Calculated properties

1. Ra4VN4 (P-1): r2SCAN+rVV10 mean Bader basin volume (Ra) 33.8 Å³, mean Bader basin volume (V) 8.1 Å³, mean Bader basin volume (N) 18.6 Å³
2. Fr₃Cu₃Sb₂ (#166): r2SCAN+rVV10 mean Bader basin volume (Fr) 42.4 Å³, mean Bader basin volume (Cu) 23.8 Å³, mean Bader basin volume (Sb) 42.0 Å³